Calculated properties

* AgCl$_{3}$Rb (space group I4/mmm, tetragonal): r2SCAN+rVV10 net magnetization 0.0 μ_B/atom
* P$_{3}$RbZn$_{4}$ (space group P4/mmm, tetragonal): r2SCAN+rVV10 net magnetization 0.0 μ_B/atom
* alpha-O$_{4}$Sr$_{2}$V: PBE net magnetization 0.0 μ_B/atom
* FeO$_{6}$V$_{2}$ (space group P4$_{2}$/mnm, tetragonal): r²SCAN (remark: the magnetic order is undecided) net magnetization 0.0 μ_B/atom
* CsAgPtCl6 (space group F-43m): LDA net magnetization 0.0 μ_B/atom
* O$_{9}$V$_{8}$ (space group Cm, monoclinic): r2SCAN+U net magnetization 0.0 μ_B/atom
* GeI2Br (space group C2/m): r2SCAN+D4 net magnetization 0.0 μ_B/atom
* FeNaO$_{4}$Y$_{2}$ (space group P-3m1, trigonal): r2SCAN+U net magnetization 0.0 μ_B/atom
* AsCa$_{2}$ (space group I4/mmm, tetragonal): r²SCAN net magnetization 0.0 μ_B/atom
* Ac$_{2}$HfO$_{6}$Sr (space group P2$_{1}$/c, monoclinic): r²SCAN net magnetization 0.0 μ_B/atom
* Cr$_{2}$LiO$_{4}$ (space group Pmc2$_{1}$, orthorhombic): r2SCAN+U net magnetization 0.7 μ_B/atom
* CrLi$_{2}$O$_{4}$ (space group Fd-3m, cubic): r2SCAN+U net magnetization 0.0 μ_B/atom
* CsMo$_{2}$Se$_{2}$ (space group P-6m2, hexagonal): r²SCAN net magnetization 0.0 μ_B/atom
* SiI2Br (space group C2/m): r2SCAN+D4 net magnetization 0.0 μ_B/atom
* CSn$_{3}$Zr$_{5}$ (space group P6$_{3}$/mcm, hexagonal): PBE net magnetization 0.0 μ_B/atom
* PbSe$_{3}$Tl$_{4}$ (space group I4/mcm, tetragonal): PBE net magnetization 0.0 μ_B/atom
* ClH$_{4}$P (space group P4/nmm, tetragonal): r2SCAN+D4 net magnetization 0.0 μ_B/atom
* BiBrGd$_{4}$O$_{4}$ (space group P4$_{2}$/mmc, tetragonal): r2SCAN+rVV10 net magnetization 0.0 μ_B/atom
* Hf$_{2}$Ni$_{9}$Zr (space group P4/mmm, tetragonal): r²SCAN net magnetization 0.0 μ_B/atom
* AsRhSc (space group Pnma, orthorhombic): r²SCAN net magnetization 0.0 μ_B/atom
* YbYSc2O6 (space group P21/m): r²SCAN net magnetization 0.1 μ_B/atom
* NaO$_{6}$TaW (space group I4/mmm, tetragonal): r²SCAN net magnetization 0.0 μ_B/atom
* Ca(OH)2 (space group Fdd2): r2SCAN+rVV10 net magnetization 0.0 μ_B/atom
* Ba$_{3}$BrCrTe$_{4}$ (space group I4/mcm, tetragonal): PBE net magnetization 0.0 μ_B/atom
* BiO$_{4}$Y (space group P2/c, monoclinic): r²SCAN net magnetization 0.0 μ_B/atom
* TeZr (space group P-6m2, hexagonal): r²SCAN net magnetization 0.0 μ_B/atom
* AgLi$_{2}$Sn (space group F-43m, cubic): PBE net magnetization 0.0 μ_B/atom
* Br$_{6}$Cs$_{2}$HgIn (space group Fm-3m, cubic): r²SCAN net magnetization 0.0 μ_B/atom
* AcBrO (space group P4/nmm, tetragonal): HSE06 net magnetization 0.0 μ_B/atom
* K3Lu5O9 (space group P-31m): HSE06 net magnetization 0.0 μ_B/atom
* FeNNa (space group P4$_{2}$/mmc, tetragonal): r²SCAN net magnetization 0.0 μ_B/atom
* Fe$_{3}$Ge$_{2}$Mg (space group P6/mmm, hexagonal): PBE net magnetization 0.0 μ_B/atom